DFT-LDA predicts that a sheet of AgGaSSe has a mean distance to the nearest neighbour of 2.410 Å, a height between the outermost atoms of 4.685 Å, a lattice constant a of 3.701 Å and a mean distance from the Ag site to its 4 nearest neighbours of 2.452 Å.